First-principles data

We ran r2SCAN and r2SCAN+U on strontium yttrium cobalt oxide (SrYCoO4) (I4mm, no. 107) and found that its maximum Pockels coefficient r_max is 6.32 pm/V, its largest product of the cubed refractive index and the Pockels coefficient is 93.3 pm/V and its maximum electro-optic figure of merit n³r/ε (ε along the field) is 7.03 pm/V.
When bismuth gallium oxide (BiGaO3) (Cm, no. 8) is calculated with r²SCAN, the maximum Pockels coefficient r_max is 24.9 pm/V, the largest product of the cubed refractive index and the Pockels coefficient is 292 pm/V and the maximum electro-optic figure of merit n³r/ε (ε along the field) is 9.58 pm/V.
When Bi3InS6 (R3m) is calculated with r2SCAN and r2SCAN+rVV10, the maximum Pockels coefficient r_max is 1.70 pm/V, the largest product of the cubed refractive index and the Pockels coefficient is 45.4 pm/V and the maximum electro-optic figure of merit n³r/ε (ε along the field) is 3.54 pm/V.
We ran r2SCAN and r2SCAN+rVV10 on As1 Ba1 Mg1 Sb1 Sr1 (Cmc21, no. 36) and found that its maximum Pockels coefficient r_max is 2.31 pm/V, its largest product of the cubed refractive index and the Pockels coefficient is 57.0 pm/V and its maximum electro-optic figure of merit n³r/ε (ε along the field) is 3.94 pm/V.
When cadmium indium selenide (CdIn2Se4) (I-42m, no. 121) is calculated with r2SCAN and r2SCAN+rVV10, the maximum Pockels coefficient r_max is 4.69 pm/V, the largest product of the cubed refractive index and the Pockels coefficient is 83.1 pm/V and the maximum electro-optic figure of merit n³r/ε (ε along the field) is 8.07 pm/V.
We ran r²SCAN on cadmium beryllium oxide (CdBeO2) (Pna21, no. 33) and found that its maximum Pockels coefficient r_max is 2.18 pm/V, its largest product of the cubed refractive index and the Pockels coefficient is 19.0 pm/V and its maximum electro-optic figure of merit n³r/ε (ε along the field) is 1.74 pm/V.
When ordered Ga0.5Al0.5Te (P-6m2, no. 187) is calculated with r2SCAN and r2SCAN+rVV10, the maximum Pockels coefficient r_max is 2.14 pm/V, the largest product of the cubed refractive index and the Pockels coefficient is 53.1 pm/V and the maximum electro-optic figure of merit n³r/ε (ε along the field) is 4.97 pm/V.
We ran r²SCAN on Al1 O4 Sb1 (I41md, no. 109) and found that its maximum Pockels coefficient r_max is 0.29 pm/V, its largest product of the cubed refractive index and the Pockels coefficient is 2.01 pm/V and its maximum electro-optic figure of merit n³r/ε (ε along the field) is 0.23 pm/V.
When ZnGeAsP (I212121) is calculated with r²SCAN, the maximum Pockels coefficient r_max is 3.63 pm/V, the largest product of the cubed refractive index and the Pockels coefficient is 147 pm/V and the maximum electro-optic figure of merit n³r/ε (ε along the field) is 11.0 pm/V.
When α-LiNH2 is calculated with r²SCAN, the maximum Pockels coefficient r_max is 0.83 pm/V, the largest product of the cubed refractive index and the Pockels coefficient is 3.47 pm/V and the maximum electro-optic figure of merit n³r/ε (ε along the field) is 0.58 pm/V.
We ran r2SCAN and r2SCAN+rVV10 on Na2CdSnS4 (I-4) and found that its maximum Pockels coefficient r_max is 2.68 pm/V, its largest product of the cubed refractive index and the Pockels coefficient is 23.4 pm/V and its maximum electro-optic figure of merit n³r/ε (ε along the field) is 3.19 pm/V.
When In1 P1 S4 (I-4, no. 82) is calculated with r²SCAN, the maximum Pockels coefficient r_max is 6.56 pm/V, the largest product of the cubed refractive index and the Pockels coefficient is 75.7 pm/V and the maximum electro-optic figure of merit n³r/ε (ε along the field) is 9.25 pm/V.